Simulation summary

At the DFT-r2SCAN level, SrPdAuZn (space group R3m) shows an average Bader volume per Sr atom of 20.2 Å3, an average Bader volume per Pd atom of 25.0 Å3, an average Bader volume per Au atom of 28.5 Å3 and an average Bader volume per Zn atom of 16.8 Å3.

At the r²SCAN+rVV10 level, NbVSe4 (space group P-6m2, hexagonal) shows a formation energy per atom of -0.92 eV per atom.

According to r²SCAN+rVV10, KCuUSe3 (space group Cmcm, orthorhombic) has an average Bader charge of K of 0.82 e, an average Bader charge of Cu of 0.32 e, an average Bader charge of U of 1.95 e and an average Bader charge of Se of -1.03 e.

At the DFT-r2SCAN level, TlNdP4O12 (space group P21/c, monoclinic) shows a formation energy per atom of -2.53 eV per atom.

At the DFT-HSE06 level, RhBrCl2 (space group C2/m, monoclinic) shows a calculated VBM–CBM gap of 2.69 eV.

According to DFT-r2SCAN, YNiSb2 (space group P4/nmm, tetragonal) has a plasma energy of 4.19 eV, an rms electron group velocity at E_F of 5.32 ×10⁵ m/s, a resistivity–mean free path product (ρλ) of 16.7 ×10⁻¹⁶ Ω m², a minimum plasma frequency of 2.49 eV, an ω_p,max of 4.82 eV and an electrical resistivity times electron mean free path (ρ·λ) for transport along the best axis of 13.0 ×10⁻¹⁶ Ω m².

According to DFT-r2SCAN, MnRh3Zn2 (space group Cmmm, orthorhombic) has a density of electronic states at ε_F of 0.49 per eV per atom.

According to r²SCAN+rVV10, C10H10N2O8 (space group P-1, triclinic) has an average Bader charge of C of 0.63 e, an average Bader charge of H of 0.53 e, an average Bader charge of O of -1.23 e and an average Bader charge of N of -0.86 e.

At the DFT-r2SCAN level, Zr5Sb3 (space group Pnma, orthorhombic) shows a formation energy per atom of -0.78 eV per atom.

According to DFT-r2SCAN, RaCuScS3 (space group Cmcm) has an a-axis hole mass m_h,a of 0.44 m₀, a hole effective mass along the c axis of 1.2 m₀ and a hole effective mass along the b axis of 3.1 m₀.

According to DFT-r2SCAN, Li2Sr6Cr2ON8 (space group P-1, triclinic) has an electric field gradient V_zz at Li of 0.21 ×10²¹ V/m², a η_Q(Li) of 0.49, an absolute value of the nuclear quadrupole coupling constant of lithium of 0.208 MHz, a position of the highest-frequency peak in the lithium NQR spectrum of 0.108 MHz, an electric field gradient V_zz at Cr of 1.07 ×10²¹ V/m² and a η_Q(Cr) of 0.60.

According to HSE06 with spin–orbit coupling, Bi4Te3Se3 (space group Cm) has an average electron effective mass of 0.20 m₀.

According to DFT-r2SCAN, Y3GeSe2 (space group P-3m1, trigonal) has a free-carrier plasma energy without interband screening of 3.94 eV, a lowest of the three principal unscreened plasma energies of 3.80 eV, an energy of the lowest plasmon mode of 16.10 eV, a total solar absorptance of an opaque surface of 61 %, a VLT (10 nm film) of 45 % and a width of the photon-energy range with hyperbolic dispersion of 0.00 eV.

According to DFT-r2SCAN, HfCu4ZnAl2 (space group R-3m, rhombohedral) has an ε_2^inter(0.5 eV) of 45, an ε_2^inter(0.75 eV) of 36, an ε_2^inter(1 eV) of 30, an ε_2^inter(1.25 eV) of 29, an ε_2^inter(1.5 eV) of 25 and an ε_2^inter(2 eV) of 17.

At the DFT-r2SCAN level, MgZr2Ir3 (space group P4/mmm) shows a first-neighbor distance r(Zr–Ir) of 2.76 Å and a first-neighbor distance r(Mg–Ir) of 2.78 Å.

At the DFT-r2SCAN level, NdSmO2Se (space group P3m1, trigonal) (remark: 4f levels left out) shows a convex hull distance ΔE_hull of 3 meV per atom and a theoretical density of 7.05 g/cm³.